Task: estimate the r2SCAN+U result for ZnNiSnO4 (Imma).
Answer: shear elastic modulus 70 GPa and tensile modulus 185 GPa

Q: What does r2SCAN+U give for the (001) Fe₂O₅Te surface (P1̄)?
A: The ionization energy is 5.36 eV.

Task: estimate the r2SCAN+rVV10 result for the (101) GaInLi₂Te₄ surface (I4̄).
Answer: surface energy per unit area 0.45 J/m²

Q: What does r²SCAN give for the (0001) Th₂CsP₃ surface (P3̄m1)?
A: The ionization energy is 1.63 eV.

Q: What does HSE give for CaAg2SiO4 (P213)?
A: The enthalpy of formation is -1.73 eV atom⁻¹.

Task: estimate the r2SCAN+rVV10 result for Ni₁₂Sb₃As₂ (P2/m).
Answer: magnetic moment 0.00 μ_B/atom

Task: estimate the r²SCAN result for Co₂LaAs₂ (I4/mmm).
Answer: shear elastic modulus 55 GPa and tensile modulus 140 GPa

Task: estimate the r²SCAN result for B2 GaCo (Pm3̄m).
Answer: root-mean-square band velocity at EF 5.49 10⁵ m/s, plasma frequency along the a axis 4.61 eV, b-axis plasma energy ħω_p 4.61 eV and plasma frequency ωp along c 4.61 eV

Q: What does r²SCAN give for Cu4Al3Te7 (Imm2)?
A: The magnetic moment is 0.00 μ_B/atom.

Task: estimate the r2SCAN+rVV10 result for Ag₈LaTe₆ (R3̄).
Answer: magnetic moment 0.00 μ_B/atom

Task: estimate the r2SCAN+rVV10 result for the (011) C₁₂As₄N₁₂BrF₃₁ surface (P1).
Answer: surface energy per unit area 0.11 J/m²

Q: What does G0W0 with spin-orbit coupling give for Hg₂Ba₂LiRbSe₂S₂F₂ (C2/m)?
A: The calculated Eg is 2.40 eV.

Q: What does r2SCAN+rVV10 give for BaHgSe (P4/nmm)?
A: The calculated direct gap Eg^dir is 1.50 eV.

Task: estimate the r²SCAN result for Zr2O (P-3m1).
Answer: surface energy γ of the lowest-energy face in its most stable termination 1.26 J/m² and electron work function for the energetically most favorable surface orientation and termination 4.16 eV

Task: estimate the HSE06, as a correction to r2SCAN+rVV10 result for the (0001) Hg₃SiS₂F₆ surface (P3̄m1).
Answer: HSE06 E_vac − E_VBM at the most stable surface 8.80 eV and HSE06 electron affinity 4.38 eV

Q: What does r²SCAN give for Co₄Mo₃NbSi₄ (Cm)?
A: The mean atomic volume is 12.2 Å^3/atom.